NbV2C (#63) by PET-OMAD-S (machine-learned potential) -> Voigt–Reuss–Hill shear modulus 131.2 GPa, VRH-averaged elastic modulus E 331.8 GPa, Poisson's ratio (Voigt–Reuss–Hill average) 0.264, polycrystalline longitudinal elastic wave velocity vl 7.437 km/s, speed of sound (shear waves, polycrystal) 4.209 km/s, ΘD (elastic) 615.8 K
Sr2LuNbO6 double perovskite, (010) facet, 11.6 Å slab by r2SCAN+D3(BJ) -> conduction band minimum below the vacuum level 2.5 eV
Nb2Mo3Se10, Fe substituting for Nb (site 2 of 2) in a sheet, 1 in 4 by DFT (PBEsol) -> DOS within ~0.4 eV of EF 0.220 states/eV per atom, spin polarization near EF -3.60 %, M_tot per cell 0.888 μB, largest local spin magnetic moment μ_spin 0.166 μB
TiFe2Al5 (#139), (100) facet, 7.8 Å slab by DFT (PBEsol) -> DOS within ~0.2 eV of EF 0.900 states/eV per atom, spin polarization near EF -32.46 %, largest local spin magnetic moment μ_spin 2.239 μB
Ru2GeSi (#4), (001) facet, 9.5 Å slab by DFT-LDA -> work function φ 4.9 eV
BaAgGa3 (#107), (100) facet, 4.5 Å slab by r2SCAN meta-GGA -> work function φ 3.5 eV
PtNiGe2 (#11), (010) facet, 9.0 Å slab by r2SCAN meta-GGA -> average nearest-neighbour interatomic distance 2.364 angstrom, slab thickness between the outermost nuclei 7.271 angstrom, smallest interatomic separation 2.286 angstrom
Sc2In2GaN5 (#71), neutral fluorine interstitial (F_i), supercell size: 30 atoms, reference: pure elements by r2SCAN meta-GGA -> E_form -0.8 eV